First-principles data

| Crystal | Space group | System | Functional | Result |
|---|---|---|---|---|
| Ti2MoPd | Fm-3m | (110) surface, 4.4 Å film | HSE12s | work function φ 4.25 eV |
| Y2Sc3InN6 | C2 | As substituting for N (site 1 of 3), 1 in 18 | HSE06 | substitution energy E$_{sub}$ 3.61 eV |